Crystal	Space group	Functional	Calculated bandgap [eV]
orthorhombic VCoB<sub>3</sub>	Cmcm, no. 63	DFT (PBE)	0.00